Simulation summary

NaBaCoH6 (P63mc) by r2SCAN, of the electrons alone, at long wavelengths → optical refractive index 1.990, birefringence Δn 0.075
wurtzite-derived cadmium germanium nitride by r2SCAN, of the electrons alone, at long wavelengths → optical refractive index 2.471, birefringence Δn 0.040